Computed values

- Ge, v_Ge-Ga_Ge, at the measured lattice, charge 0, spin 1/2, about Cs symmetry, nucleus: Ge with 4 Ge at 2.45 to 2.48 Å, 2.48 Å from the atom with the most spin, mean of 2 alike: PBEsol on HSE06 geometries (remark: sensitive to the k-mesh; rough, as it's sensitive to the k-mesh; the isotropic part lacks core polarization) isotropic ⁷³Ge hyperfine coupling a -6.74 MHz, axial ⁷³Ge hyperfine coupling b (A∥ = a + 2b) -1.59 MHz